Q: What does TASK give for N-decorated O vacancy near the interface of amorphous HfO₂ on amorphous InGaZn₄O₇ (0.2 Å into the amorphous HfO2 from interface 1) (remark: one site in one model; one charge is only metastable; includes a wider rearrangement of the stack; the same calculation in HSE06 missed its lab check)?
A: The defect level (+1/0) above EV of a-InGaZn₄O₇ is 2.31 eV.